DFT results

[r²SCAN] Si(100) with a Lu5Si3 overlayer, with La segregation: areal energy density of the interface = 0.65 J/m^2